Computed values

tetragonal Rh2Ti2La(104) slab [I4/mmm] / DFT (r2SCAN) / surface energy: 1.6 J/m²
tetragonal CuSc2Si2(310) slab [P4/mbm] / DFT (r2SCAN) / surface energy: 1.6 J/m²
tetragonal MnCu2SiTe4(001) slab [I-42m] / DFT (r2SCAN) / surface energy: 0.3 J/m²
Ti3MoGa2 [P-3m1], (0001) surface / DFT (r2SCAN) / surface energy: 2.2 J/m²
tetragonal Cu8Rh(301) slab [I4/mmm] / DFT (r2SCAN) / surface energy: 1.6 J/m²
ScNi4As2 [P42/mnm], (301) surface, no spin / DFT (r2SCAN) / surface energy: 1.6 J/m²
Sr3MgTa2O9 [P-3m1], (01-11) surface / DFT (r2SCAN) / surface energy: 1.3 J/m²
Si2BP [I-42d], (100) surface / r²SCAN+rVV10 / surface energy: 1.9 J/m²
cubic strontium monoxide (SrO) [Pm-3m], (211) facet / DFT (r2SCAN) (remark: perhaps lowered by a distortion) / surface energy: 0.5 J/m²
Rb2Ti4O9 [C2/m], (100) surface / r²SCAN+U / surface energy: 0.3 J/m²
C40 TaSi2 [P6422], (10-10) surface / DFT (r2SCAN) / surface energy: 2.4 J/m²
orthorhombic Ga6Cr2Zr3(102) slab [Pmmn] / DFT (r2SCAN) / surface energy: 1.6 J/m²
Mn2Nb Laves phase(0001) slab / DFT (r2SCAN) / surface energy: 2.6 J/m²
orthorhombic TeSeO4(10-1) slab [Ima2] / DFT (r2SCAN) / surface energy: 0.4 J/m²
orthorhombic Al2NiHf6(100) slab [Ama2], without spin polarization / DFT (r2SCAN) / surface energy: 2.2 J/m²
monoclinic elemental phosphorus (P) [C2/m], (221) facet / r²SCAN+D4 / surface energy: 0.1 J/m²